Simulation summary

HSE06 on r²SCAN geometries predicts that an O atom (neighbours Ga at 1.87 Å (which has 4 O), Zn at 1.91 Å (3 O), Zn at 1.96 Å (4 O); 2.8 Å from the defect) at an O vacancy (charge +1; the missing O was bonded to 4 Zn; nearest metals Zn at 1.8 Å, Zn at 2.0 Å, Zn at 2.1 Å, Ga at 2.9 Å and Zn at 3.0 Å) in amorphous Ga-Zn-O with Ga:Zn = 1:2 (remark: a learned potential made the glass; this form is never the stable one in HSE06) has a l = 0 component of the spin population in the atom's PAW augmentation sphere of 0.004 electrons and a p contribution to the atom's net spin in its projector augmented-wave (PAW) sphere of 0.043 electrons.
r²SCAN predicts that a Ga atom (neighbours O at 1.90, 1.90, 1.90 and 1.99 Å; nearest metal Zn at 2.85 Å; 1.7 Å from the defect) with the most spin in its sphere at an O vacancy (charge +1; the missing O was bonded to 2 Ga and 1 Zn; nearest metals Zn at 1.6 Å, Ga at 1.7 Å, Ga at 3.1 Å, Ga at 3.3 Å and Ga at 3.3 Å) in amorphous Ga-Zn-O with Ga:Zn = 2:1 (remark: a learned potential made the glass; this form is never the stable one in HSE06) has a l = 0 component of the spin population in the atom's PAW augmentation sphere of 0.069 electrons, a p contribution to the atom's net spin in its projector augmented-wave (PAW) sphere of 0.072 electrons and a l = 2 spin population in the atom's PAW augmentation sphere of 0.016 electrons.
LAK on r²SCAN geometries predicts that an H atom (neighbours Zn at 1.61 Å (which has 2 O), In at 1.83 Å (4 O); nearest O at 2.48 and 2.81 Å) at an O vacancy holding one H (charge 0; as H on metal; the missing O was bonded to 2 In and 1 Zn; nearest metals Zn at 1.8 Å, In at 2.1 Å, In at 2.4 Å, Zn at 2.9 Å and Ga at 3.6 Å) in amorphous In-Ga-Zn oxide (In:Ga:Zn = 2:1:2) (remark: a learned potential made the glass; this form is never the stable one in HSE06) has a l = 0 component of the spin population in the atom's PAW augmentation sphere of 0.018 electrons.
r²SCAN gives an In atom (neighbours O at 2.02, 2.10, 2.13, 2.14 and 2.40 Å; nearest metal Zn at 2.90 Å; 2.48 Å from the defect) at an O vacancy (charge +1; the missing O was bonded to 2 In and 1 Zn; nearest metals Zn at 1.9 Å, In at 2.2 Å, In at 2.5 Å, Zn at 2.8 Å and Zn at 3.1 Å) in amorphous InGaZnO4 (cooled at 270 K/ps) (remark: a learned potential made the glass; this form is never the stable one in HSE06) a l = 0 component of the spin population in the atom's PAW augmentation sphere of 0.002 electrons, a p contribution to the atom's net spin in its projector augmented-wave (PAW) sphere of 0.000 electrons and a l = 2 spin population in the atom's PAW augmentation sphere of 0.000 electrons.
HSE06 on r²SCAN geometries predicts that an In atom (neighbours O at 2.11, 2.12, 2.14, 2.17 and 2.27 Å; nearest metal Ga at 3.04 Å; 2.3 Å from the defect) at an O vacancy (charge +1; the missing O was bonded to 1 In, 2 Ga and 1 Zn; nearest metals Ga at 1.8 Å, Ga at 2.3 Å, In at 2.3 Å, Zn at 2.8 Å and Ga at 3.4 Å) in amorphous In-Ga-Zn oxide (In:Ga:Zn = 2:3:1) (remark: a learned potential made the glass; this form is never the stable one in HSE06) has a l = 0 component of the spin population in the atom's PAW augmentation sphere of 0.026 electrons, a p contribution to the atom's net spin in its projector augmented-wave (PAW) sphere of 0.028 electrons and a l = 2 spin population in the atom's PAW augmentation sphere of 0.012 electrons.
LAK on r²SCAN geometries predicts that an O atom (neighbours Zn at 1.99 Å (which has 4 O), In at 2.09 Å (5 O), Zn at 2.16 Å (4 O), Zn at 2.16 Å (5 O); 2.43 Å from the defect) at interstitial H (charge 0; as H on metal; nearest metals Zn at 1.7 Å, Zn at 1.7 Å, Ga at 2.5 Å, Zn at 2.9 Å and In at 3.4 Å) in amorphous multicomponent oxide with In, Ga and Zn cations in a mole ratio of 1:3:6 (remark: a learned potential made the glass; the structure isn't a minimum in HSE06; this form is never the stable one in HSE06) has a l = 0 component of the spin population in the atom's PAW augmentation sphere of 0.005 electrons and a p contribution to the atom's net spin in its projector augmented-wave (PAW) sphere of 0.087 electrons.
r²SCAN predicts that an In atom (neighbours O at 2.07, 2.11, 2.16, 2.25 and 2.37 Å; nearest metal Zn at 3.15 Å; 6.42 Å from the defect) at an O vacancy holding one H (charge 0; as H on metal; the missing O was bonded to 3 Ga; nearest metals Ga at 1.8 Å, Ga at 2.0 Å, Ga at 2.3 Å, In at 2.9 Å and Zn at 3.1 Å) in amorphous multicomponent oxide with In, Ga and Zn cations in a mole ratio of 1:4:1 (remark: a learned potential made the glass; the structure isn't a minimum in HSE06; this form is never the stable one in HSE06) has a l = 0 component of the spin population in the atom's PAW augmentation sphere of 0.002 electrons, a p contribution to the atom's net spin in its projector augmented-wave (PAW) sphere of 0.001 electrons and a l = 2 spin population in the atom's PAW augmentation sphere of 0.001 electrons.
HSE06 on r²SCAN geometries predicts that a Zn atom (neighbours O at 1.90, 1.96 and 2.06 Å; nearest metal Zn at 2.65 Å; 1.83 Å from the defect) with the most spin in its sphere at an O vacancy (charge +1; the missing O was bonded to 4 Zn; nearest metals Zn at 1.8 Å, Zn at 1.9 Å, Zn at 2.0 Å, Zn at 2.4 Å and Zn at 3.1 Å) in amorphous Ga-Zn-O with Ga:Zn = 1:5 (remark: a learned potential made the glass; this form is never the stable one in HSE06) has a l = 0 component of the spin population in the atom's PAW augmentation sphere of 0.067 electrons, a p contribution to the atom's net spin in its projector augmented-wave (PAW) sphere of 0.061 electrons and a l = 2 spin population in the atom's PAW augmentation sphere of 0.010 electrons.
LAK on r²SCAN geometries gives an O atom (neighbours Ga at 1.85 Å (which has 4 O), Zn at 1.98 Å (4 O), Zn at 2.05 Å (5 O); H at 2.24 Å; 2.24 Å from the defect) at interstitial H (charge 0; as H on metal; nearest metals Zn at 1.7 Å, Zn at 1.9 Å, Ga at 3.1 Å, Zn at 3.4 Å and Ga at 3.6 Å) in amorphous Ga-Zn-O with Ga:Zn = 1:1 (remark: a learned potential made the glass; the structure isn't a minimum in HSE06; this form is never the stable one in HSE06) a l = 0 component of the spin population in the atom's PAW augmentation sphere of 0.008 electrons and a p contribution to the atom's net spin in its projector augmented-wave (PAW) sphere of 0.187 electrons.
LAK on r²SCAN geometries predicts that a Zn atom (neighbours O at 1.91, 1.94, 1.97 and 2.07 Å; nearest metal Zn at 2.81 Å; 4.31 Å from the defect) at an O vacancy (charge +1; the missing O was bonded to 2 Ga and 1 Zn; nearest metals Ga at 1.7 Å, Zn at 2.9 Å, Ga at 3.0 Å, Ga at 3.1 Å and Ga at 3.3 Å) in amorphous multicomponent oxide with In, Ga and Zn cations in a mole ratio of 1:3:2 (remark: a learned potential made the glass; this form is never the stable one in HSE06) has a l = 0 component of the spin population in the atom's PAW augmentation sphere of 0.002 electrons, a p contribution to the atom's net spin in its projector augmented-wave (PAW) sphere of 0.002 electrons and a l = 2 spin population in the atom's PAW augmentation sphere of 0.001 electrons.
r²SCAN predicts that an H atom (neighbours Zn at 1.85 Å (which has 4 O); nearest O at 2.18 and 2.38 Å) with the most spin in its sphere at interstitial H (charge 0; as H on metal; nearest metals Zn at 1.9 Å, Zn at 2.8 Å, Zn at 3.0 Å, In at 3.0 Å and In at 3.1 Å) in amorphous In-Zn-O with In:Zn = 5:1 (remark: a learned potential made the glass; this form is never the stable one in HSE06) has a l = 0 component of the spin population in the atom's PAW augmentation sphere of 0.291 electrons.
HSE06 on r²SCAN geometries gives an In atom (neighbours O at 2.14, 2.15, 2.17, 2.17 and 2.41 Å; nearest metal Ga at 3.15 Å; 2.27 Å from the defect) at an O vacancy (charge +1; the missing O was bonded to 3 In and 1 Zn; nearest metals In at 2.1 Å, Zn at 2.2 Å, In at 2.3 Å, In at 2.5 Å and Ga at 3.3 Å) in amorphous multicomponent oxide with In, Ga and Zn cations in a mole ratio of 2:1:1 (remark: a learned potential made the glass; it may ionize in a larger cell; this form is never the stable one in HSE06) a l = 0 component of the spin population in the atom's PAW augmentation sphere of 0.049 electrons, a p contribution to the atom's net spin in its projector augmented-wave (PAW) sphere of 0.020 electrons and a l = 2 spin population in the atom's PAW augmentation sphere of 0.004 electrons.